When CH3C(C)OH on Rh(211) is calculated with rev-vdW-DF2, the q_ads (Bader) is -0.25 e, the ΔΦ_ads at an area of 1.07 nm² per adsorbate is -0.33 eV and the highest-frequency harmonic mode of the adsorbate is 3101 cm^-1.
We ran scalar-relativistic MP2 on a two-atom system of uncharged F and Zr in free space (lowest state identified, atoms colliding head-on, vs. initial relative kinetic energy) (remark: not checked against measurements) and found that its distance of closest approach r0 at E = 1000 eV is 0.4495 Å.
When diffusion of Au atoms along a Σ9 (221)/[1-10] symmetric tilt grain boundary in FCC Au is calculated with r2SCAN meta-GGA (remark: this method missed its lab check), the VFE of Au is 0.37 eV and the formation energy of the Au self-interstitial atom (SIA) is 0.77 eV.
We ran HSE06 on r²SCAN+rVV10 geometries on Te-doped polar orthorhombic ZrO2 (Pca2₁) with Te on 3.12% of cation sites (zero stress, single Zr31TeO64 SQS, homogeneous polarization switching via the tetragonal phase) (remark: not checked against measurements) and found that its ferroelectric switching barrier is 52.4 meV per formula unit.
We ran PBEsol ΔSCF on r²SCAN+rVV10 geometries on a surface Ta atom (bonded to 5 N, and to F and C of the adsorbate; 0.1 Å below the adsorbate-free surface's top heavy atom) beside reacted hexafluorobutadiene (split into C4F2 (on N and Ta) and 4 × F (on Ta)) on clean c-TaN(100) with a distorted structure (surface coverage 0.65 nm⁻²) (remark: its lab check passed, but had no case like this; the thin slab distorts; the surface is metastable, as it has a lower form; the slab is probably too thin, so it may be 0.4 eV off; other products may be lower) and found that its Ta 4f7/2 core-level shift with respect to the substrate line is 0.84 eV.
When gaseous Si(NEt2)(OMe)2 (name: (diethylamido)dimethoxosilicon) is calculated with ωB97M-V//ωB97X-D3(BJ), the proportion of Si 3p character in the extra electron's orbital in the optimised anion structure is 41 %, the proportion of Si 3s character in the extra electron's orbital in the optimised anion structure is 27 %, the proportion of O 2p character in the extra electron's orbital in the optimised anion structure is 17 %, the proportion of C 2p character in the extra electron's orbital in the optimised anion structure is 4 % and the RMS radius of the excess-electron orbital in the relaxed anion is 1.8 Å.
When an adlayer of C2H5 on Al-terminated γ-TiAl(110) (1.37 nm² cell) is calculated with optB88-vdW//rev-vdW-DF2 (remark: not checked against measurements; the surface itself rearranges; may be far too high, as forms that rebuild the surface were set aside), the average formation energy per adsorbate at a coverage of 8.8 nm⁻², relative to gas-phase CH4 and H2 is 1.50 eV.
We ran ωB97M-V//ωB97X-D3(BJ) on the gas-phase dissociative ionization e⁻ + Si(NMe2)2(OEt) → Si(NMe2)(OEt)⁺ + NMe2 + 2 e⁻ (remark: not checked against measurements) and found that its thermochemical reaction threshold ΔE(0 K) is 9.75 eV.